crystal; functional; remark; result
amorphous ZrO2/crystalline Pt3Ag interface, with 7 interfacial O atoms per nm²; r²SCAN; "a learned potential made the glass; this method failed its lab check"; Φm,eff 6.309 eV
Co(0001)/ZrSiO4(101) (zircon type) interface; r2SCAN+rVV10; this method failed a lab check: a work of adhesion's change between two substrates; "interface separation energy 1.34 J/m2; work of adhesion (limited to the metal's work of cohesion) 1.34 J/m2; angle of contact 118 deg"
P-3m1 PtS2(0001) on P-3m1 La2O3(0001); r2SCAN+rVV10; -; "work of separation per unit area 0.37 J/m2; minimum atom–atom distance between film and substrate 3.03 Å; dipole-induced potential shift at the interface 0.14 eV"
hexagonal Ti(0001)/rhombohedral YOF(0001); r2SCAN+rVV10 with HSE06 band edges; this method failed a lab check: a barrier's change between two metals on one substrate; "electron Schottky barrier 1.72 eV; hole Schottky barrier 4.94 eV"
Zn(0001)/LaScO3(100) (orthorhombic perovskite type) interface; r2SCAN+rVV10 with HSE06 band edges; -; electron Schottky barrier 2.32 eV
cubic SrF2(110) deposited on tetragonal BaTiO3(110); r2SCAN+rVV10; -; "work of separation per unit area 0.91 J/m2; minimum atom–atom distance between film and substrate 2.40 Å; dipole-induced potential shift at the interface -1.43 eV"
Ti(0001)–WSSe monolayer (S side down) interface; r2SCAN+rVV10 with HSE06 band edges; "the sheet didn't stay whole; this method failed a lab check: a barrier's change between two contacts, against spectra"; "electron Schottky barrier 0.744 eV; hole Schottky barrier 1.186 eV"
La0.5Bi0.5Sc0.75Y0.25O3/PbHfxSn1−xO3 (x = 0.25) heterostructure on La0.5Bi0.5Sc0.75Y0.25O3(001); a dielectric-dependent hybrid with spin–orbit coupling; -; "valence band offset (La0.5Bi0.5Sc0.75Y0.25O3 relative to PbHf0.25Sn0.75O3) 0.145 eV; computed bandgap of La0.5Bi0.5Sc0.75Y0.25O3 3.888 eV; computed bandgap of PbHf0.25Sn0.75O3 3.729 eV"
Ag3In/AlN(10-10); r²SCAN; -; interface energy 1.84 J/m2
Ca(001)/Ti-terminated Ti3AlC2(0001) (312 MAX type) interface; r2SCAN+rVV10; -; "interface separation energy 1.99 J/m2; work of adhesion (limited to the metal's work of cohesion) 1.10 J/m2; angle of contact 0 deg; vertical distance across the interface 2.92 Å"
C15 NdMg2(100) deposited on cubic AlP(100); r2SCAN+rVV10; this method failed a lab check: work of separation; work of separation per unit area 2.38 J/m2
tetragonal AgInS2(110) deposited on tetragonal ZnGeAs2(110); r2SCAN+rVV10; -; "work of separation per unit interface area 1.40 J/m2; d_min across the interface 2.29 Å; dipole-induced energy shift at the interface 0.23 eV"
ZnPS3/InSe bilayer; r2SCAN+rVV10 with HSE06 band edges; this method failed a lab check: barrier for holes; valence band offset (InSe relative to ZnPS3) 0.305 eV
Fm-3m HfO2(111) on P-3m1 Ge2Sb2Te5(0001); r2SCAN+rVV10; -; "work of separation per unit area 0.40 J/m2; minimum atom–atom distance between film and substrate 2.91 Å; dipole-induced potential shift at the interface 0.28 eV"
In0.1875Ga0.8125Sb/In0.4375Al0.5625Sb on In0.375Ga0.625Sb(001); HSE06 with spin–orbit coupling; -; "conduction band offset (In0.4375Al0.5625Sb relative to In0.1875Ga0.8125Sb) 0.660 eV; valence band offset (In0.1875Ga0.8125Sb relative to In0.4375Al0.5625Sb) 0.277 eV; computed bandgap of In0.1875Ga0.8125Sb 0.209 eV; computed bandgap of In0.4375Al0.5625Sb 1.146 eV"
Zr3Ga2/AlP(110); r2SCAN with HSE06 band edges; this method failed its lab check; "electron Schottky barrier 0.67 eV; hole Schottky barrier 1.59 eV"
orthorhombic W2C(010) deposited on tetragonal CoPt(101); r2SCAN+rVV10; -; "work of separation per unit area 4.72 J/m2; minimum atom–atom distance between film and substrate 1.99 Å; contact potential difference Φ(W2C) − Φ(CoPt) -0.33 eV"
I4/mmm WSi2(110) on Cc Ga2Se3(010); r2SCAN+rVV10 with HSE06 band edges; this method failed a lab check: a barrier's change between two metals on one substrate; "electron Schottky barrier 0.93 eV; hole Schottky barrier 1.12 eV"
Ir3Y on amorphous Al2O3; r²SCAN; a learned potential made the glass; "separated-electrode WF 3.099 eV; rigid work of separation 2.221 J/m2"
Ru(0001)/PbWO4(001) (scheelite type) interface; r2SCAN+rVV10; this method failed a lab check: a work of adhesion's change between two substrates; "interface separation energy 1.10 J/m2; work of adhesion (limited to the metal's work of cohesion) 1.10 J/m2; angle of contact 131 deg"
cubic CoSi2(111) deposited on rhombohedral Sb2Te3(0001); r2SCAN+rVV10; -; "minimum atom–atom distance between film and substrate 2.66 Å; dipole-induced potential shift at the interface 0.80 eV"
cubic CdSe(110) with a tetragonal CdZnTe2(112) [zincblende (110)] overlayer, lattice match 2; r2SCAN+rVV10 with HSE06 band edges; not checked against measurements; "valence band offset (CdZnTe2 relative to CdSe) 0.85 eV; conduction band offset (CdZnTe2 relative to CdSe) 0.99 eV"
zinc-blende BeTe(110) with a tetragonal ZnSiAs2(110) overlayer; r2SCAN+rVV10 with HSE06 band edges; not checked against measurements; "valence band offset (ZnSiAs2 relative to BeTe) 0.20 eV; conduction band offset (ZnSiAs2 relative to BeTe) -0.49 eV"
orthorhombic TiGe2(111)/rhombohedral CuGaO2(01-12); r2SCAN+rVV10 with HSE06 band edges; this method failed a lab check: a barrier's change between two metals on one substrate; "electron Schottky barrier 0.86 eV; hole Schottky barrier 1.58 eV"